DFT results

The band of the Ge-H stretch of GeH bonded to Ge and two Si (one mode per cell) at the reacting site after the step SiH2Cl2(g) → SiHCl2* + H* (at two bonded surface atoms (bare Ge and bare Ge)) on otherwise H-covered Si(110) (1.3 nm² cell) was studied in rev-vdW-DF2 (remark: the product may have lower forms), where its average bond length for the stretching mode equals 1.553 Å.

an EtCp adlayer on Al/Ni-terminated NiAl(110) (surface cell area 1.64 nm²) was studied in rev-vdW-DF2, where its work function of the adsorbate-covered surface at 0.6 per nm² equals 4.30 eV, its mean Bader charge per adsorbate at 0.6 per nm² equals -0.89 e, its work function of the adsorbate-covered surface at 1.2 per nm² equals 3.81 eV, its mean Bader charge per adsorbate at 1.2 per nm² equals -0.92 e, its work function of the adsorbate-covered surface at 1.8 per nm² equals 3.79 eV and its mean Bader charge per adsorbate at 1.8 per nm² equals -0.60 e.

Within optB86b-vdW on r²SCAN geometries, Ga on Si's site in NiSi (Pnma) (remark: not checked against measurements) is found to have a heat of solution of gallium (references: bulk Ga and bulk Si) of 0.16 eV.

Within PBEsol (partly with r²SCAN force constants) + T-matrix and Boltzmann transport, interstitial H in alpha-Al2O3 (R-3c) (charge +1, no free-carrier scattering, 1e20 defects/cm³, averaged over directions) (remark: the same calculation in r2SCAN missed its lab check on dopants that give free carriers; the defect's scattering is probably a little low) is found to have a k_L (T = 200 K) of 61.9 W m-1 K-1, a k_L (T = 400 K) of 23.7 W m-1 K-1 and a k_L (T = 600 K) of 15.3 W m-1 K-1.

The reaction Hf(py)2* + 4 F* → Hf vacancy + HfF4(py)2(g) (py = pyridine) at a top Hf atom (originally bonded to 6 F) on HfF4(100) (1.52 nm² surface cell) was studied in ωB97M-V//r²SCAN+rVV10 (remark: not checked against measurements; a state may be metastable), where its E_des(etch product) equals 4.44 eV.

Within r²SCAN-D4//PBE0-D3(BJ), the gas-phase reaction TeH(SH) → Te + H2S (remark: not checked against measurements; spin-orbit coupling is treated only roughly) is found to have a reaction enthalpy ΔH_r at T = 298 K of 112.6 kJ mol⁻¹.

one Zr atom on free-standing monolayer h-BN with a six-atom hole (one ring) whose 6 rim atoms each carry one H was studied in r²SCAN+rVV10 (remark: this method missed its lab check), where its binding energy at the most stable site, relative to the free atom (positive = bound) equals 1.25 eV, its ΔE_TS for atom permeation, referenced to the gas-phase atom equals -0.99 eV, its formation energy at the most stable site, referenced to bulk Zr equals 4.70 eV, its saddle-point energy for Zr permeation through the sheet, relative to bulk Zr equals 4.97 eV, its energy of the most strongly bound site measured from the adatom state on the pristine sheet equals -0.24 eV and its energy of the penetration transition state referenced to the adatom on the pristine sheet equals 0.03 eV.

Within PBE0-D3(BJ), gaseous SiF3(acac) (acac: acetylacetonato) is found to have a closest Si-F separation between the central atom and its ligands of 1.593 Å, a maximum centre–ligand Si–F bond distance of 1.612 Å, a closest Si-O separation between the central atom and its ligands of 1.711 Å, a maximum centre–ligand Si–O bond distance of 1.876 Å, an intrinsic atomic orbital (IAO) charge of the central Si atom of 2.00 e and a net atomic charge of the central silicon atom by Bader partitioning of 3.34 e.

the reaction Cu(CO)2(g) → Cu(CO)(g) + CO(g) was studied in PBE0-D3(BJ)//ωB97X-D3(BJ) (remark: not checked against measurements), where its bond strength (BDE, 0 K) equals 1.29 eV.

Within r²SCAN+rVV10 on rev-vdW-DF2 geometries, an ordered monolayer of the thiol C4H10S (R-SH → RS* + H*, R = butyl, H* on a surface anion) on pristine m-HfO2(001) (1-molecule cell, 3.79 molecules/nm²) (remark: not checked against measurements) is found to have a ΔE_rxn per molecule (vs uncoated surface + gas, negative if favourable) of -2.03 eV.

Within BEEF-vdW on rescaled rev-vdW-DF2 geometries, Br in place of one Al atom 5.5 Å below the Al-terminated γ-TiAl(110) surface (indices of the four-atom cell) (remark: the same calculation in rev-vdW-DF2 missed its lab check on pure metals) is found to have a Br-for-Al substitutional energy with μ(Br) = E(HBr, gas) − ½E(H2, gas) and μ(Al) = E(solid Al) per atom of 2.82 eV.

Within HSE06 (partly with r²SCAN force constants) + T-matrix and Boltzmann transport, interstitial P in 4H-SiC (P63mc) (4H polytype, charge +3, no free-carrier scattering, 1e20 defects/cm³) (remark: the same calculation in r2SCAN missed its lab check on dopants that give free carriers; the defect's scattering is probably a little low; from a small supercell, whose images affect the defect strongly) is found to have a mean inverse phonon lifetime at 2 THz from defect-induced force-constant changes alone of 0.059 ns⁻¹, a mean inverse phonon lifetime at 3 THz from defect-induced force-constant changes alone of 0.34 ns⁻¹, a mean inverse phonon lifetime at 4 THz from defect-induced force-constant changes alone of 1.3 ns⁻¹, a mean inverse phonon lifetime at 6 THz from defect-induced force-constant changes alone of 11 ns⁻¹, a mean inverse phonon lifetime at 8 THz from defect-induced force-constant changes alone of 120 ns⁻¹ and a mean inverse phonon lifetime at 12 THz from defect-induced force-constant changes alone of 170 ns⁻¹.

the gas-phase reaction ZrCl2(NMe2)2 → ZrCl(NMe2)2 + Cl was studied in a collision-limit estimate on ωB97M-V//PBE0-D3(BJ) (remark: not checked against measurements), where its log10 of an upper bound on the high-pressure rate constant in s⁻¹ at 200 °C equals -39.6, its log10 of an upper bound on the high-pressure rate constant in s⁻¹ at 300 °C equals -29.8 and its log10 of an upper bound on the high-pressure rate constant in s⁻¹ at 400 °C equals -22.9.

Within r²SCAN-D4//ωB97X-D3(BJ), the reaction HfCl3(OH)(g) → HfCl3(g) + OH(g) (remark: not checked against measurements) is found to have a bond strength (BDE, 0 K) of 5.67 eV.

Within r²SCAN+rVV10, SiCl4 adsorbed on single-layer MoSe2 without a substrate (non-dissociative adsorption, θ = 0.66 nm⁻²) is found to have a surface deformation energy of 0.00 eV, a molecular deformation energy on adsorption of 0.00 eV, an adsorbate-slab interaction energy, excluding deformation energies of -0.38 eV, a ΔE_c,nl on adsorption (nonlocal dispersion term) of -0.30 eV, a ΔZPE of adsorption of 0.01 eV and a highest normal-mode wavenumber of the adsorbate in the harmonic approximation of 614 1/cm.

Within r²SCAN+rVV10//rev-vdW-DF2, Fe(PH3)(CO)4 in the solid state (molecular crystal, space group Cc, 2 formula units per primitive cell) (remark: the same calculation in rev-vdW-DF2 missed its lab check on differences between like compounds; melting and decomposition are ignored) is found to have a log10(p_vap/Pa) at -50 °C of -3.3, a log10(p_vap/Pa) at 0 °C of 0.1, a log10(p_vap/Pa) at 25 °C of 1.4, a log10(p_vap/Pa) at 50 °C of 2.5 and a solid–vapour equilibrium temperature at 1 Torr of 313 K.

Within rev-vdW-DF2//r²SCAN+rVV10, the reaction Hf(NMe2)4 → C8H23HfN4* + H* (by C-H scission; Hf(NMe2)4 = tetrakis(dimethylamido)hafnium) at a full inhibitor layer of pivalic acid (bound by tBuCOOH → C5H9O2* + ½ H2; 3.8 per nm²) on bare (0001) face of ruthenium (1.57 nm² supercell) (remark: not checked against measurements) is found to have an energy of the transition state with respect to the separated reactants of 1.11 eV, an energy barrier with respect to the adsorbed state of 1.69 eV, a TS energy on the inhibited surface relative to that on the uninhibited surface, each at its best site of 3.95 eV and a ΔE_rxn (separated reactants → adsorbed products) of 0.54 eV.

polar orthorhombic (Pca21) HfO2 with Cd on 3.12% of the cation sites and compensating vacancies on 1.56% of the O sites (fully relaxed, single Hf31CdO63 SQS) was studied in r²SCAN (remark: not checked against measurements), where its bulk modulus K (VRH) equals 216 GPa and its Hill average of the shear modulus, μ_H equals 110 GPa.

Within HISS, an O vacancy in the near-interface region of crystalline monoclinic HfO2(001) on amorphous SiO2 (distance from interface 2 into m-HfO2: 0.8 Å, site bonded to 2 hafnium atoms) (remark: one site in one model; the same calculation in HSE06 missed its lab check) is found to have a +2/+1 transition energy with respect to the valence-band top of monoclinic HfO2 of 4.23 eV, a +1/0 transition energy with respect to the valence-band top of monoclinic HfO2 of 4.86 eV and a 0/-1 transition energy with respect to the valence-band top of monoclinic HfO2 of 6.12 eV.

the pre-reactive complex of the abstraction In(CH3)3 + OH → In(CH2)(CH3)2 + H2O in the gas phase (multiplicity = 2) was studied in ωB97X-D3(BJ), where its distance between the C and H atoms whose bond is broken in the reaction equals 1.09 Å, its MBO of the C–H bond that breaks in the reaction equals 0.95, its O–H separation for the bond created by the reaction equals 2.84 Å and its O-H MBO (bond formed on reaction) equals 0.00.

Within DD-PBE0, H_i in a-In-Ga-Zn-O (In:Ga:Zn = 2:1:3) (remark: a learned potential made the glass; not checked against measurements; some of its traps are shallow in r2SCAN, and may ionise in a larger cell) is found to have a standard deviation over samples of the +1/-1 occupancy level, each charge at its most stable site of 0.27 eV.

the gas-phase reaction B(NEtMe)3 + H2S → B(NEtMe)2(SH) + HNEtMe was studied in ωB97M(2)//PBE0-D3(BJ) (remark: not checked against measurements; the barrier from the reactants' complex may be much higher), where its enthalpy of activation, ΔH‡, at T = 298 K for a single step, with separated reactants as the zero of enthalpy equals 73.0 kJ mol⁻¹.

Within optB88-vdW//rev-vdW-DF2, loss of one F atom from adsorbed CCCHCCF2 to the surface, forming CCCHCCF* and F*, on Al-terminated CuAl2(001) (θ phase) (remark: the same calculation in rev-vdW-DF2 missed its lab check) is found to have a forward activation barrier from the adsorbed reactant of 0.25 eV.

interstitial O in non-crystalline In-Zn oxide of metal ratio In:Zn = 1:2 (at a site where it rests at charge 0 as a peroxide ion, with O bonded to Zn at 2.00 Å, Zn at 2.07 Å, In at 2.24 Å, and O bonded to In at 2.19 Å, In at 2.51 Å) was studied in HSE06 (remark: a learned potential made the glass; not checked against measurements, and a related check on crystals missed; one site in one model), where its ε(0/2-) − E_v equals 1.40 eV.